{"compound": "PtNiFe6", "space_group": "Cmmm, #65", "method": "DFT (r2SCAN)", "unscreened plasma frequency [eV]": 5.85, "√⟨v_F²⟩ [×10⁵ m/s]": 5.58, "figure of merit ρ0λ [×10⁻¹⁶ Ω m²]": 10.9, "ħω_p,min [eV]": 5.60, "maximum plasma energy ħω_p [eV]": 6.29, "ρλ along the most favorable axis [×10⁻¹⁶ Ω m²]": 8.60}
{"compound": "RhCo2Fe8", "space_group": "C2/m, #12", "method": "DFT (r2SCAN)", "unscreened plasma frequency [eV]": 5.32, "√⟨v_F²⟩ [×10⁵ m/s]": 6.17, "figure of merit ρ0λ [×10⁻¹⁶ Ω m²]": 13.3, "ħω_p,min [eV]": 5.01, "maximum plasma energy ħω_p [eV]": 5.57, "ρλ along the most favorable axis [×10⁻¹⁶ Ω m²]": 13.0}
{"compound": "Co5TaSc4", "space_group": "P4/mmm, #123", "method": "DFT (r2SCAN)", "unscreened plasma frequency [eV]": 2.83, "√⟨v_F²⟩ [×10⁵ m/s]": 3.47, "figure of merit ρ0λ [×10⁻¹⁶ Ω m²]": 23.6, "ħω_p,min [eV]": 1.46, "maximum plasma energy ħω_p [eV]": 3.31, "ρλ along the most favorable axis [×10⁻¹⁶ Ω m²]": 17.4}
{"compound": "GaNi6As", "space_group": "P4/mmm, #123", "method": "DFT (r2SCAN)", "unscreened plasma frequency [eV]": 2.05, "√⟨v_F²⟩ [×10⁵ m/s]": 1.84, "figure of merit ρ0λ [×10⁻¹⁶ Ω m²]": 24.5, "ħω_p,min [eV]": 2.03, "maximum plasma energy ħω_p [eV]": 2.06, "ρλ along the most favorable axis [×10⁻¹⁶ Ω m²]": 23.5}